First-principles data

formula & symmetry & system & experimental value & method & remark & result \\
\hline
α-GaN & - & F(N)–v(N), minimum-energy geometry along the jump path & - & GGA-PBEsol & the pair may not be bound; a rival form or path lies close; not checked against measurements & relaxation volume in charge state +3 with the Fermi level at the valence band maximum 7.6 Å^3; relaxation volume (charge state +3, electron reservoir at the CBM) 24.4 Å^3 \\
clean ruthenium (0001) surface & - & reaction [C4H9S]* + Ru(EtCp)2 → EtCp* + [C4H9S]Ru(EtCp) (Ru(EtCp)2 = bis(ethylcyclopentadienyl)ruthenium) at a full inhibitor layer of butanethiol (bound by BuSH → C4H9S* + ½ H2; 5.7 per nm²), less one molecule per cell,, 10 Pa gas pressure, 1.57 nm² cell & - & transition-state theory on rev-vdW-DF2//r2SCAN+rVV10 & not checked against measurements; an inhibitor lifts off the surface, over an unknown barrier; from a constrained structure, not a true saddle; includes a rearrangement of the surface; its electronic state is in doubt; the final products' energy is unknown; the top may be a constrained point on the way into the layer; with estimated vibrations & log10 of the net rate per site in s⁻¹ at 150 °C, ignoring competing reactions -29.9; log10 of the net rate per site in s⁻¹ at 250 °C, ignoring competing reactions -24.5; log10 of the net rate per site in s⁻¹ at 350 °C, ignoring competing reactions -20.8 \\
isolated system of one neutral nickel atom and one neutral gallium atom & - & lowest-lying state found, rV(r)/(Z_1Z_2) in atomic units & - & scalar-relativistic r2SCAN & not checked against measurements & Coulomb screening factor for atoms 2 Å apart -0.000292 \\
polar o-phase of HfO₂ (Pca2₁) & - & (001) layer strained biaxially by +2%, no domain walls, long axis as 1 and polarization direction as 3, fluorite taken as the nonpolar reference & - & r2SCAN+rVV10 & - & clamped-ion piezoelectric constant e33 0.58 C/m2; e33, ionic part -2.61 C/m2; elastic constant C33 without internal-strain relaxation 436 GPa \\
tantalum-doped, titanium-deficient rutile TiO₂ (4 Ta_Ti and 1 Ti vacancy per 16-formula-unit supercell) & - & most stable configuration found, fully relaxed cell, F₂₂₂ symmetry, parent rutile axes a ≤ b, monodomain response at 0 K and fixed strain & - & r2SCAN+rVV10 with PBEsol's Born charges and ε∞ & this method missed its lab check; the rutile cell can't hold a distortion that may lower it; functionals disagree on whether it's polar; undoped rutile TiO2 comes out much too soft & dielectric constant along c between fields of ±1 MV/cm 153; P_ind along c (E = 1 MV/cm) 13.44 μC cm⁻²; energy storage density at 1 MV/cm along c 6.38 J/cm³ \\
N(Si)2 dangling-bond defect near the Si(111)/Si₃N₄ interface & - & 3.1 Å from interface 2 on the amorphous Si₃N₄ side, EF at the valence-band top of Si, relative to molecular H₂ & - & r²SCAN & one site in one model; not checked against measurements & E^f (q = -1), H-passivated site as reference 1.21 eV \\
a shorted capacitor of polar (Pca21) Hf0.5Zr0.5O2 (001) between Ti-ended TiN(111) electrodes & - & 8 cation planes thick, ordered alloy, rock-salt TiN strained to fit the film, abrupt single-domain model, polarization counted from cubic fluorite, polarized from bottom to top, with one O vacancy between cation planes 4 and 5 from the bottom, on a site that is threefold in the bulk, one per 79 Å², neutral cell & - & spin-polarized r2SCAN+rVV10 on geometries relaxed without spin & not checked against measurements; the film became distorted at an interface & uncorrected vacancy formation energy referenced to O₂ at 0 K 6.90 eV \\
+2 charged peroxide defect (self-trapped holes) in amorphous indium gallium zinc oxide (In:Ga:Zn = 3:2:1) & - & on atoms within a few Å of an O site at the top of the valence band, originally bonded to Ga at 1.96 Å, Zn at 1.97 Å, Zn at 2.04 Å, In at 2.32 Å & - & DD-PBE0 & a learned potential made the glass; not checked against measurements, and a related check on crystals missed; one site in one model & (0/2+) charge transition level below the CBM 1.76 eV; (0/2+) charge transition level above the VBM 1.59 eV \\
Ta(NH)Br on N-terminated ε-TaN(10-11) & - & - & - & rev-vdW-DF2 & - & shortest Ta-N distance (adsorbate Ta, surface N) 2.06 Å; shortest bond between an Ta atom of the adsorbate and an Ta atom of the surface 2.78 Å; shortest N-Ta distance (adsorbate N, surface Ta) 2.15 Å; r(Ta–Br) within the adsorbate 2.47 Å; r(Ta–N) within the adsorbate 2.02 Å; r(N–H) within the adsorbate 1.03 Å \\
cubic Mo & Im-3m & - & a = 3.15 Å (bcc, 298 K) & RPBE & - & lattice parameter a 3.176 Å \\
fcc Rh & - & complex of a vanadium substitutional and a vacancy, minimum-energy geometry along the jump path & - & r²SCAN & a rival form or path lies close; the same calculation in PBEsol missed its lab check & relaxation volume -5.8 Å^3 \\
gaseous SiH3CH2SiH2Me & - & name: 1,3-disilabutane & - & ωB97X-D3(BJ) & - & zero-point energy correction 2.910 eV \\
complex of MoO₂BrI with AlBrI₂ formed when MoO₂Br₂ and AlI₃ exchange ligands in the gas phase & - & spin multiplicity 1 & - & ωB97X-D3(BJ) & - & ΔS with respect to the free reactants at 298 K and 1 bar -178.9 J/(mol K); length of the extra oxygen-aluminum bond connecting the two reaction partners 1.85 Å; bond order (Mayer) of the additional O···Al bonding interaction between the reactants 0.65; net Hirshfeld charge on the first reactant moiety 0.03 e \\
gaseous Os(OH) & - & name: hydroxoosmium & - & ωB97M-V//ωB97X-D3(BJ) & - & Os 6s character of the excess-electron orbital in the relaxed anion 33 %; Os 5d character of the excess-electron orbital in the relaxed anion 29 %; O 2p character of the excess-electron orbital in the relaxed anion 17 %; proportion of the added electron's orbital lying outside the occupied shells of the free atoms at the optimized anion geometry 19 %; rms radius of the added electron's orbital at the anion equilibrium geometry 1.9 Å \\
a free-standing (011) film of 8 cation layers cut from polar orthorhombic (Pca21) Hf0.5Zr0.5O2 & - & polar axis c, Hf and Zr in alternate planes, with 3 HCl taken up on each face per 37 Å² cell & - & r2SCAN+rVV10 & not checked against measurements; it may have no barrier to the lower form; only metastable & average bond length of OH coordinated to 3 cations on the negatively polarized surface 2.27 Å; average QTAIM charge of OH with 3 cation neighbors at the surface with negative polarization charge -0.71 e \\
the reaction HCHO* → HCO* + H* on Co/Si-terminated CoSi(100) & - & - & - & optB88-vdW//rev-vdW-DF2 & not checked against measurements & reaction energy with each species adsorbed separately 0.15 eV \\
WOF adsorbed on the Si-terminated (112) surface of tetragonal WSi₂ & - & - & - & RPBE//rev-vdW-DF2 & the same calculation in rev-vdW-DF2 missed its lab check on binding energies & ΔG of adsorption at 200 °C and a pressure of 10 Pa, harmonic adsorbate model -3.44 eV; ΔG of adsorption at 300 °C and a pressure of 10 Pa, harmonic adsorbate model -3.14 eV; ΔG of adsorption at 400 °C and a pressure of 10 Pa, harmonic adsorbate model -2.85 eV \\
orthorhombic intermetallic LaPt & Cmcm & - & - & r2SCAN + spin-orbit coupling + Boltzmann transport & the same calculation in r2SCAN missed its lab check & EMFP at 295 K, ∥ a (ρλ product / phonon-limited resistivity) 5.49 nm; EMFP at 295 K, ∥ b (ρλ product / phonon-limited resistivity) 5.91 nm; electron mean free path λ along c at 295 K, from the ρλ product and the phonon-limited resistivity 5.82 nm; current-weighted electron MFP along a at 295 K 6.19 nm; λe along b (current-weighted, T = 295 K) 6.42 nm; current-weighted average electronic mean free path in the c direction at 295 K 6.22 nm \\
AsH₃ on the siloxane-terminated α-quartz SiO₂(0001) surface & - & molecularly adsorbed at 0.70 per nm² & - & r2SCAN+rVV10 & - & substrate deformation energy E_def,sub 0.00 eV; adsorbate deformation energy 0.00 eV; adsorbate-surface interaction energy relative to the deformed fragments -0.17 eV; nonlocal correlation contribution to the adsorption energy (dispersion) -0.12 eV; ΔZPE of adsorption 0.03 eV; ω_max of the adsorbate (harmonic) 2203 cm-1 \\
near-interface Si dangling bond with two Si and one O back-bonds at SiO₂ on Si-strained Si₀.₇₅Ge₀.₂₅(001) & - & 0.7 Å into the Si0.75Ge0.25 from interface 2, total charge 0, reaction: Si-H → bare Si + H in a nearby bond & - & HISS & one path at one site in one model; the same calculation in HSE06 missed its lab check & activation energy of the forward reaction 3.24 eV; barrier height for the reverse reaction 0.84 eV; energy difference between final and initial states, E_f − Ei 2.40 eV \\
the reaction CCCC* → 2 C2* on Al-terminated Al3Ta(110) & - & - & - & harmonic transition-state theory on RPBE//rev-vdW-DF2 & - & log₁₀ of the forward rate constant kf (s⁻¹) at 200 °C 6.0; log₁₀ of the forward rate constant kf (s⁻¹) at 300 °C 7.4; log₁₀ of the forward rate constant kf (s⁻¹) at 400 °C 8.3 \\
amorphous SrTiO3 & - & reaction Sr-O + H2O → Sr-OH + H-O of one molecule with one Sr-O bond, at one 2.63 Å bond picked for a low transition state, with the attacked Sr bonded to 7 O, and the leaving O to 1 Ti and 3 Sr at angles of 90°, 118° and 145° to the bond & - & r2SCAN+rVV10 & a learned potential made the glass; other bonds change too & zero-point energy correction to the pre-reaction complex energy (relative to the free gas and the empty glass) 0.09 eV \\
the reaction SiBr2Cl* → SiBr2* + Cl* on Si-terminated C54-TiSi2(111) & - & - & - & r2SCAN+rVV10//rev-vdW-DF2 & not checked against measurements & reaction energy with each species adsorbed separately 0.06 eV \\
gaseous ZnH(OMe)⁻ & - & doublet, anion of: hydrido(methoxo)zinc & - & ωB97X-D3(BJ) & the ion is at best metastable & Zn(center)–H(ligand) distance 1.627 Å; r(Zn-O) 1.900 Å; angle between the Zn–H and Zn–O bonds 122 degrees \\
hydroxylated α-Al₂O₃(0001) slab carrying 15.3 bridging OH groups per square nanometer of surface & - & C atom (in C8H10O2Ru; bonded to O and Ru; one of 2 alike) of the adsorbed product of the step Ru(dmbd)(CO)3 → Ru(dmbd)(CO)2* + CO (dmbd = 2,3-dimethylbutadiene), adsorbed at an areal density of 0.73/nm² & - & HSE06 ΔSCF on r2SCAN+rVV10 geometries & not checked against measurements; the product may have lower forms & core-level C 1s binding-energy shift (relative to C bonded to O and Ru in gaseous Ru(dmbd)(CO)3) -1.51 eV \\
gaseous Al2Me6⁺ & - & doublet, cation of: trimethylaluminium dimer & - & ωB97X-D3(BJ) & - & algebraically smallest Hirshfeld charge of an individual aluminum atom 0.50 e; most positive Al net atomic charge by Hirshfeld partitioning 0.52 e; least positive Hirshfeld (stockholder) charge on one coordinated methyl group -0.13 e; most positive Hirshfeld charge of an individual coordinated methyl group 0.25 e; minimum Hirshfeld spin population on any Al atom 0.00; highest Hirshfeld atomic spin density on any Al atom 0.12 \\
an adlayer of atomic F on Si-terminated Mo5Si3(110) & - & 1.01 nm² cell & - & r2SCAN+rVV10//rev-vdW-DF2 & not checked against measurements; the surface itself rearranges; may be far too high, as forms that rebuild the surface were set aside & average formation energy per adsorbed species at 16.9 per square nanometre, relative to F₂ in the gas phase -3.72 eV \\
polar Pca2₁ phase of Hf₀.₅Zr₀.₅O₂ with 18.8 cat.% Lu and compensating vacancies on 4.69% of O sites & - & no applied stress, one SQS realization with cell contents Hf₁₃Zr₁₃Lu₆O₆₁ & - & r2SCAN+rVV10 & the polar phase is strongly distorted & effective CN of Lu 6.7; mean bond length of lutetium atoms 2.260 Å; effective CN of Hf 6.5; mean bond length of hafnium atoms 2.124 Å; effective CN of Zr 6.5; mean bond length of zirconium atoms 2.136 Å \\
antipolar orthorhombic (Pbca) ZrO2 with Mo on 6.25% of the cation sites and compensating vacancies on 3.12% of the cation sites & - & stress-free, one quasi-random Zr29Mo2O64 cell & - & HSE06 on r2SCAN+rVV10 geometries & not checked against measurements & energy relative to the polar orthorhombic Pca2_1 phase 4.0 meV per formula unit \\
one added water molecule (whole or as two hydroxyls) in amorphous Ga-Zn oxide (Ga:Zn = 2:1) & - & at a site beside a void where it rests at charge 0 as two hydroxyls, with O bonded to Zn at 2.03 Å, Zn at 2.10 Å, Zn at 2.11 Å, and O bonded to Ga at 1.88 Å, Zn at 2.09 Å & - & HSE & a learned potential made the glass; not checked against measurements, and a related check on crystals missed; one site in one model & relative energy of the two-OH form (intact molecule taken as zero) -0.26 eV \\
atomic O adsorbed on hydroxylated monoclinic ZrO2(-111), with 2.3 terminal OH, 2.3 bridging OH and 2.3 H2O per nm² & - & areal density of adsorbates: 0.75 nm⁻² & - & ωB97M-V//r2SCAN+rVV10 & not checked against measurements & adsorption energy (negative if bound) -2.45 eV; adsorption energy referenced to half a gas-phase O₂ molecule 0.23 eV \\
monoclinic intermetallic AuAl & P2₁/m & Al lattice sites left vacant at random, 6.0 defects per 100 lattice sites, i.e. 12% of the Al sublattice & - & LDA on PBEsol geometries & the perfect host distorts too; a cell changed shape, which a film might not allow & density of states at the Fermi level 0.26 states/(eV atom) \\